Calculated properties

| formula | symmetry | theory | average volume per atom [Å³ per atom] |
|---|---|---|---|
| Ti2Hg4N | P-3m1 | r2SCAN | 17.8 |